Simulation summary

Within r²SCAN+rVV10+SOC, the point defect v_Sc⁰ in HfMgSc2 [P4/mmm] (supercell size: 48 atoms) is found to have an electronic density of states near the Fermi level (within about 0.4 eV) of 0.963 states/eV per atom.
Within PET-MAD-S 1.6 (machine-learned potential), AgCuIn2Te3S [Cm] is found to have an isotropic shear modulus μ (Hill approximation) of 17.12 GPa, an E_Hill of 45.87 GPa, a maximum phonon frequency at Γ (simulation cell) of 282.5 cm-1, a formation energy referenced to the I-42m phases of AgCuIn2S4 and AgCuIn2Te4 of 15.84 meV per atom, a polycrystalline Poisson's ratio ν (Hill average) of 0.340 and an aggregate compressional wave velocity VP of 3.505 km/s.
Within r²SCAN+rVV10, the point defect Ta_Ga in hexagonal GaO3Y [P63cm] (1/6 substitution) (remark: doubtful: it includes the strain energy of another functional's geometry) is found to have a substitutional energy of -0.52 eV.
The point defect Sn_Al (site 2 of 2) in Al2B3N6Sc [Cm] (1/6 substitution) was studied in GAM (remark: doubtful: it includes the strain energy of another functional's geometry), where its substitutional energy equals 4.99 eV.
A neutral N interstitial in Zr6CN [P-31c] (32-atom cell, from the pure elements) was studied in WC (remark: doubtful: it includes the strain energy of another functional's geometry), where its E_f equals -4.40 eV.
Within AM05+U, O substituting for N in LaNiSiN [P4/nmm] (1 in 8) is found to have an electronic density of states near the Fermi level (within about 0.4 eV) of 0.430 states/eV per atom.
Within DFT (r2SCAN), the point defect Zn_Fe in AlFe2Ge [Fm-3m] (1/16 substitution) (remark: doubtful: the cells may be in different spin or electronic states, so their differences needn't come from the stated change) is found to have an electronic density of states near the Fermi level (within about 0.4 eV) of 0.607 states/eV per atom, a spin polarisation of the electronic states near the Fermi level of -17.12 %, a net spin magnetisation per cell of 2.547 Bohr magnetons and a largest single-site spin moment (m_max) of 1.148 Bohr magnetons.
B2Ba2CaSe6 [C2/m] was studied in DFT (r2SCAN), where its V/N equals 27.7 Å^3/atom.
Within r²SCAN+SOC, the point defect Bi_Ge (site 1 of 2) in Ge2IrPd3Si2 [Pm] (1/8 substitution) (remark: doubtful: it includes the strain energy of another functional's geometry) is found to have a substitutional energy of 1.73 eV.
Within PET-MAD-S 1.6 (machine-learned potential), ordered Hf0.875Ti0.125C [C2/m] is found to have an isotropic shear modulus μ (Hill approximation) of 176.6 GPa, an E_Hill of 418.8 GPa and a polycrystalline Poisson's ratio ν (Hill average) of 0.186.
The point defect v_O⁰ (next to 1 Ti) in BaO3Ti [Pm] (30-atom cell, chemical potentials of the pure elements) was studied in DFT (r2SCAN) (remark: doubtful: the cell, or its vacuum, may be too small for this result), where its E_f equals 5.69 eV.
FePt2Sn4 [P-1] was studied in DFT (r2SCAN), where its a-axis lattice constant equals 4.310 angstrom, its unit-cell edge length b equals 4.329 angstrom and its lattice parameter c equals 9.396 angstrom.
The (110) surface plane of Ga3N2P [Cmc21] (film thickness 10.2 Å) was studied in HISS, where its electron affinity equals 3.44 eV.
Within hybrid DFT (HSE06), InPd2Y2 [P4/mbm] is found to have a theoretical band gap of 0.00 eV.
Within DFT (LDA), Si substituting for O in pyrite-type SnO2 [Pa-3] (1 in 16) (remark: doubtful: it includes the strain energy of another functional's geometry) is found to have a substitutional energy of 6.12 eV.
The point defect Au_i⁰ in AuI4O12Rb [P1] (36-atom cell, chemical potentials of the pure elements) was studied in MACE-MPA-0+D3(BJ) (machine-learned potential), where its E_f equals 0.74 eV.